{"formula": "Fr4OCl2", "case": "film with its surfaces parallel to the (100) planes, around 14 Å in thickness, indices relative to the ordered structure's axes, outermost Fr exchanged for Rb", "xc": "hybrid DFT (HSE06)", "ionisation energy [eV]": 2.73}
{"formula": "AgCuSn", "sg": "F-43m", "case": "(110) surface, 8.6 Å film", "xc": "HSE12s", "remark": "doubtful: it includes the strain energy of another functional's geometry", "γ_surf [J/m^2]": 0.75}
{"formula": "ZrCuSi(001)", "sg": "Pnma, No. 62", "case": "14.4 Å thick film", "xc": "DFT (r2SCAN)", "work function Φ [eV]": 3.37}
{"formula": "NaFeH3", "sg": "P63/mmc", "case": "(11-20) surface, 10.0 Å film", "xc": "PBEsol+DMFT", "largest screened d-shell local moment in the paramagnetic phase [Bohr magnetons]": 1.406, "max. instantaneous d moment [Bohr magnetons]": 1.990}
{"formula": "In3GaAs4", "sg": "Cm, No. 8", "case": "Ga-site Pb (PbGa) (site 1 of 2), sublattice concentration 1/6", "xc": "SOGGA11", "remark": "doubtful", "total magnetization of the cell [Bohr magnetons]": 0.107, "maximum local spin moment [Bohr magnetons]": 0.014}
{"formula": "WMo3S3Se5", "sg": "Pm, No. 6", "case": "Se-site Te (TeSe) (site 4 of 5), sublattice concentration 1/10", "xc": "HSE06+D3(BJ)", "theoretical maximum bandgap in the neighbourhood of the Fermi energy [eV]": 1.259, "theoretical energy gap between occupied and unoccupied states [eV]": 1.259}
{"formula": "La2Pd4Zn3In", "sg": "P-4m2", "case": "neutral La-on-Pd antisite (site 2 of 3), 30-atom cell", "xc": "HSEsol", "near-Fermi-level density of states (DOS, window half-width ≈ 0.4 eV) [states/eV per atom]": 0.538}
{"formula": "Mg8AuAl2", "sg": "Immm", "case": "(001) surface, 14.3 Å film", "xc": "r²SCAN+rVV10", "work function Φ [eV]": 4.10}
{"formula": "CaRhP", "sg": "P213", "case": "C substituting for P, 1 in 8", "xc": "r²SCAN+SOC", "remark": "doubtful: it includes the strain energy of another functional's geometry", "energy of substitution [eV]": 2.62}
{"formula": "Hf2TiTe6", "sg": "R-3", "case": "sheet, 2 layers", "xc": "rMS-RPBEl", "remark": "doubtful", "work function Φ [eV]": 4.70}
{"formula": "Ta3WMo4Ru4Pt4", "sg": "Immm, No. 71", "xc": "DFT-PBEsol", "mean atomic volume [Å3/atom]": 15.0}
{"formula": "Pb2SeTe(100)", "sg": "Pmn2_1, No. 31", "case": "11.4 Å thick film", "xc": "hybrid DFT (HSE06)", "ionisation energy [eV]": 4.89}
{"formula": "K3In2Br5(110)", "sg": "I4/mmm, No. 139", "case": "6.5 Å thick film", "xc": "DFT (r2SCAN)", "theoretical Eg^dir [eV]": 3.285}
{"formula": "SrCa2Te3(010)", "sg": "Immm, No. 71", "case": "9.6 Å thick film", "xc": "SCAN+rVV10", "remark": "doubtful: it includes the strain energy of another functional's geometry", "γ_surf [J/m^2]": 0.42}
{"formula": "Sc2VInN", "sg": "P4/mmm", "case": "neutral In vacancy, 30-atom cell, from the pure elements", "xc": "DFT-PBEsol", "formation enthalpy [eV]": 3.04}
{"formula": "ScInTe2", "sg": "R3m, No. 160", "case": "Te-site Bi (BiTe) (site 1 of 2), sublattice concentration 1/14", "xc": "HISS", "near-Fermi-level density of states (DOS, window half-width ≈ 0.4 eV) [states/eV per atom]": 0.095}
{"formula": "LuSeH", "sg": "P-6m2, No. 187", "xc": "DFT (r2SCAN)", "compression modulus [GPa]": 91}
{"formula": "NbAu2Zn3", "sg": "P4/mmm", "case": "(101) surface, 5.5 Å film", "xc": "hybrid DFT (HSE06)", "theoretical energy band gap [eV]": 0.00}
{"formula": "NbRhPtCu", "sg": "I-4m2, No. 119", "xc": "hybrid DFT (HSE06)", "remark": "doubtful: it includes the strain energy of another functional's geometry", "ΔEf [eV per atom]": -0.63}
{"formula": "Zn7Se5Te2", "sg": "R3m, No. 160", "case": "Se-site P (PSe) (site 2 of 5), sublattice concentration 1/15", "xc": "PET-OMat-S (machine-learned potential)", "energy of substitution [eV]": 1.27}
{"formula": "Zr4RhGe", "sg": "I422, No. 97", "case": "Zr-site Hf (HfZr), sublattice concentration 1/16", "xc": "MACE-MPA-0 (machine-learned potential)", "energy of substitution [eV]": 0.05}
{"formula": "BaCu2Al(10-10)", "sg": "R-3m, No. 166", "case": "3.7 Å thick film", "xc": "DFT (LDA)", "work function Φ [eV]": 3.37}
{"formula": "Y2Sc3In3N8", "sg": "P-4m2, No. 115", "case": "neutral antisite Y on the In sublattice (YIn) (site 3 of 3), 32-atom cell, μi = μi(pure element)", "xc": "r²SCAN+D3(BJ)-ATM", "formation enthalpy [eV]": -4.19}
{"formula": "Ta2W3(11-20)", "sg": "R-3m, No. 166", "case": "9.0 Å thick film", "xc": "DFT (r2SCAN)", "near-Fermi-level density of states (DOS, window half-width ≈ 0.2 eV) [states/eV per atom]": 0.655}
{"formula": "Ag2HfCl6", "sg": "P-31m, No. 162", "case": "2D slab, number of layers: 2", "xc": "HISS+SOC", "electron affinity [eV]": 3.67}
{"formula": "Sc3PtGa5", "sg": "P-62m", "xc": "DFT-PBEsol", "near-Fermi-level density of states (DOS, window half-width ≈ 0.4 eV) [states/eV per atom]": 0.274}
{"formula": "BaIrPtS4O2", "sg": "C2", "xc": "SevenNet-0 (machine-learned potential)", "shear modulus (VRH average) [GPa]": 6.47, "Young's modulus (Voigt–Reuss–Hill average) [GPa]": 18.36, "highest Gamma-point phonon wavenumber of the calculated cell [cm-1]": 618.7, "Voigt-Reuss-Hill Poisson ratio ν_VRH": 0.419, "isotropic aggregate VP [km s⁻¹]": 2.758, "polycrystalline transverse sound velocity [km s⁻¹]": 1.027}
{"formula": "PtB2", "sg": "Pmmn, No. 59", "xc": "DFT (r2SCAN)", "mean atomic volume [Å3/atom]": 10.0}
{"formula": "Al4P2AsSb", "sg": "I-4, No. 82", "case": "neutral vacant P site (VP) (site 1 of 2), calculated in a cell of 40 atoms", "xc": "DFT-PBEsol", "remark": "doubtful: the moment doesn't fit the electron count, so bands are partly filled on this k-mesh", "theoretical maximum bandgap in the neighbourhood of the Fermi energy [eV]": 0.493, "theoretical energy gap between occupied and unoccupied states [eV]": 0.000}
{"formula": "CsBeF3", "sg": "P212121", "xc": "DFT-PBEsol", "Debye temperature derived from elastic moduli [K]": 181.6}
{"formula": "Pd2AuZn3", "sg": "P4/mmm, No. 123", "case": "Pd-site Ag (AgPd), with 25% silver", "xc": "DFT-PBEsol", "near-Fermi-level density of states (DOS, window half-width ≈ 0.4 eV) [states/eV per atom]": 0.309}
{"formula": "SrZn3Ga9", "sg": "P-1", "xc": "DFT (r2SCAN)", "lattice parameter a [Å]": 5.102, "b [Å]": 6.693, "c-axis length [Å]": 8.024}